DFT results

Ag5In2Cl12 in P-1 / r²SCAN / shear modulus 7 GPa / Young's modulus 19 GPa
tetragonal BiZrMg in P4/nmm, no. 129 / r²SCAN / shear modulus 23 GPa / Young's modulus 63 GPa